KInO2 (P6_3/mmc) by DFT-r2SCAN (remark: doubtful: two programs disagree under PBEsol) => volumetric mass density 5.307 g/cm3
BaLuO2Cl (P4mm) by DFT-PBEsol => stiffness matrix element C33 48.04 GPa, stiffness matrix element C44 14.11 GPa, Poisson's ratio (Hill) 0.315, aggregate compressional wave velocity V_P 3.750 km/s, transverse wave speed c_T in a polycrystalline solid 1.949 km/s, elastic Debye temperature θ_D 232.8 K
Sc4As3Se (Cmmm), fixed Sc4Sb3Se cell by DFT-r2SCAN => frequency of the lowest Γ-point optical mode (negative values denote imaginary frequencies) 99.84 cm⁻¹
In7Pb2 (P-31m) by DFT-r2SCAN => mean density of states in a window of roughly ±0.4 eV centred on E_F 0.443 states/eV per atom, highest Γ-point phonon frequency of the simulation cell 105.0 cm⁻¹